DFT results

| formula | space group | system | method | remark | result |
|---|---|---|---|---|---|
| alpha-quartz SiO₂ | P3₂21 | aluminum–boron defect pair (Al_{Si}–B_{Si}), charge -1, spin 1/2, about C1 symmetry, nucleus: O with 1 B at 1.44 Å and 1 Si at 1.59 Å, 2.35 Å from the atom with the most spin | HSE | HSE06, which gave the structure, may spread the hole too far | smallest-magnitude principal value of the ¹⁷O hyperfine tensor 6.28 MHz; ¹⁷O principal hyperfine coupling constant (middle by magnitude) 6.82 MHz; ¹⁷O principal hyperfine coupling constant (largest in magnitude) -21.1 MHz; core correction A1c to the ¹⁷O Fermi-contact hyperfine coupling 7.44 MHz |
| a-InGaZnO₄ (low density, 5.24 g/cc) | - | In atom (bonded to 6 O; 3.42 Å from the defect) at interstitial H (charge -1; as H on metal; nearest metals Ga at 1.6 Å, In at 2.7 Å, Ga at 2.7 Å, Ga at 2.9 Å and Zn at 2.9 Å) | r²SCAN | such values missed their lab check, which had only other elements; a learned potential made the glass; usually not the lowest form at this charge; the sign means little, as η is near 1 | ¹¹⁵In NMR quadrupolar coupling parameter C_Q 248 MHz; asymmetry ηQ of the quadrupole coupling tensor 0.96 |
| the reaction SiOC(CH3)(CHC(CH3)(O))* → acac* + Si* on Ru(0001) | - | acac: acetylacetonate | RPBE//rev-vdW-DF2 | not checked against measurements | energy change of the surface reaction, each species adsorbed on its own -0.04 eV |